Relaxed structures from a DFT study of the gas-phase oxidative addition Rh(EtCp)(CO) + HF → RhH(EtCp)F(CO)

They can include metastable forms and fragments. Learned potentials proposed many of the starting structures.

A free molecule (8 C, 1 F, 10 H, 1 O and 1 Rh atoms, singlet), relaxed in ωB97X-D3(BJ):
21
pbc="F F F"
Rh 0.095 -0.967 -1.089
C -1.606 1.881 0.913
H -2.52 2.197 1.436
H -1.869 1.667 -0.135
H -0.9 2.727 0.938
C -1.022 0.633 1.568
H -0.781 0.824 2.629
H -1.769 -0.176 1.548
C 0.217 0.112 0.897
C 0.681 -1.256 0.997
H 0.24 -2.024 1.63
C 1.837 -1.395 0.171
H 2.432 -2.297 0.037
C 2.037 -0.151 -0.498
H 2.839 0.069 -1.203
C 1.065 0.796 0.001
H 0.974 1.837 -0.304
C -0.002 -0.605 -2.932
O -0.068 -0.406 -4.049
F -1.883 -1.033 -0.995
H 0.005 -2.431 -1.56

The reactants' complex (8 C, 1 F, 10 H, 1 O and 1 Rh atoms, singlet), relaxed in ωB97X-D3(BJ):
21
pbc="F F F"
Rh 0.752 0.584 -1.021
C -2.525 -0.562 0.508
H -2.53 -0.096 -0.489
H -2.481 -1.654 0.367
H -3.483 -0.33 0.999
C -1.352 -0.061 1.347
H -1.374 -0.549 2.338
H -1.456 1.02 1.536
C 0.007 -0.311 0.744
C 0.391 -1.453 -0.063
H -0.275 -2.21 -0.471
C 1.77 -1.335 -0.298
H 2.367 -1.987 -0.937
C 2.296 -0.229 0.484
H 3.343 0.069 0.53
C 1.228 0.37 1.164
H 1.277 1.21 1.856
C -0.639 1.698 -1.476
O -1.52 2.389 -1.751
F 2.05 1.294 -2.87
H 2.156 2.145 -2.497
